Calculated properties

Compound & Symmetry & Case & Functional & Remark & Result \\
\hline
ZrMn6Al3As3 & P-6m2 & +4.5% biaxial strain in the (0001) plane & DFT-PBEsol & - & strain normal to the (0001) plane -1.537 % \\
FeNi$_2$Sn$_3$ & Cmmm, orthorhombic & - & DFT-PBE & - & calculated band gap 0.00 eV \\
BAlN$_2$ & P-4m2, tetragonal & - & DFT-PBE & doubtful: it includes the strain energy of another functional's geometry & energy of formation -0.96 eV/atom \\
Ge$_2$PBr & - & two-dimensional (2D) nanosheet, -1% biaxial strain in its plane & DFT-PBEsol & - & ionization energy 5.26 eV \\
In$_2$GaAlS$_6$ & P-6m2, hexagonal & - & rVV10 & - & calculated band gap 0.33 eV \\
In$_2$Al$_2$BAs$_5$ & Cm, monoclinic & - & HSE06@PBE & - & calculated smallest direct gap 1.048 eV \\
LiAgGa$_2$O$_4$ & P3m1, trigonal & - & DFT-HSE06 & - & calculated band gap 0.00 eV \\
PbCdSe2 & P3m1 & - & DFT (LDA) & - & density 6.245 g/cm³; mean distance to the nearest neighbour 2.676 Å; lattice constant a 4.271 Å; lattice constant c 8.036 Å; mean distance from the Se site to its first shell of neighbours 2.712 Å \\
NiAs-type TiS & - & - & DFT-PBEsol & - & density of states within about 0.2 eV of the Fermi level 0.540 states/eV per atom \\
HgGeSe2 & Pmn21 & -1.2% biaxial strain in the (001) plane & DFT-PBE & doubtful: it relaxed to a cell whose proportions differ from the given one's by over 8% & volume 25.8 Å³/atom \\
alpha-Sc & - & at 4.5 GPa & DFT-PBE & - & resistivity times mean free path, ρλ (in the basal plane) 13.23 10⁻¹⁶ Ω m²; resistivity times mean free path, ρλ (along c) 4.896 10⁻¹⁶ Ω m² \\
ordered Ta$_{0.5}$Nb$_{0.5}$P & P-6m2, hexagonal & - & DFT-PBEsol & - & density 8.976 g/cm³; mean distance to the nearest neighbour 2.520 Å; lattice constant a 3.287 Å; lattice constant c 19.92 Å; mean distance from the P site to its 6 nearest neighbours 2.521 Å \\